Calculated properties

[r²SCAN] SiC [Pmma, no. 51], Al atom occupying a Si lattice site (Al_Si) (next to 4 C), 1 in 16 (remark: doubtful: it includes the strain energy of another functional's geometry): substitution energy = -0.57 eV
[MACE-MPA-0 (machine-learned potential)] RbSr3AsSe2 [P4/mmm, no. 123], Sn atom occupying an As lattice site (Sn_As), 1 in 4: substitution energy = 1.59 eV
[r²SCAN] WSeS [P-6m2], Bi substituting for S (site 2 of 2), 1 in 12 (remark: doubtful: it includes the strain energy of another functional's geometry): substitution energy = 2.94 eV
[RPBE] ordered Ga0.5Al0.5Sb [P-4m2, no. 115], Se atom occupying a Sb lattice site (Se_Sb), 1 in 16 (remark: doubtful: it includes the strain energy of another functional's geometry): substitution energy = -0.38 eV
[MACE-MPA-0 (machine-learned potential)] trigonal Te, substitutional Bi dopant (Bi_Te), 1 in 27 (remark: doubtful): substitution energy = -0.45 eV
[PBE+D3(BJ)] SnPtTe4 [P2/m], Sb substituting for Sn, 1 in 4: substitution energy = 0.42 eV
[optB86b-vdW] C15 HfW2, Na atom occupying a Hf lattice site (Na_Hf), 1 in 8 (remark: doubtful: it includes the strain energy of another functional's geometry): substitution energy = 4.56 eV
[PBE] calcite-type ScBO₃, zinc-for-boron substitution, 1 in 8: substitution energy = 5.77 eV
[PBEsol] ordered Mg0.25Cd0.25Zn0.5O [Amm2, no. 38], Sn atom occupying a Cd lattice site (Sn_Cd), 1 in 4: substitution energy = -0.40 eV
[WC] ordered Ga0.6Al0.4As [Cm, no. 8], Zn atom occupying a Ga lattice site (Zn_Ga) (site 1 of 3), 1 in 9 (remark: doubtful: it includes the strain energy of another functional's geometry): substitution energy = 0.66 eV
[PBEsol] Ga2AlP3 [P63mc, no. 186], Se atom occupying a P lattice site (Se_P) (next to 3 Al and 1 Ga), 1 in 18: substitution energy = 0.59 eV
[PBE] ordered W0.5Mo0.5S2 [Pmma, no. 51], Re atom occupying a Mo lattice site (Re_Mo), 1 in 4 (remark: doubtful: it includes the strain energy of another functional's geometry): substitution energy = 1.91 eV
[LDA] Ge2Si [Cm, no. 8], Mn atom occupying a Si lattice site (Mn_Si), 1 in 10 (remark: doubtful: it includes the strain energy of another functional's geometry): substitution energy = 2.18 eV
[PBEsol] Hf4CN2 [I-4m2, no. 119], As atom occupying a N lattice site (As_N) (site 1 of 2), 1 in 10: substitution energy = 4.42 eV
[PBEsol] GaAlP2 [P3m1], Hg substituting for Al, 1 in 9: substitution energy = 2.30 eV
[PBEsol] WSeTe, In atom occupying a W lattice site (In_W) in a sheet, 1 in 12 (remark: doubtful): substitution energy = 3.12 eV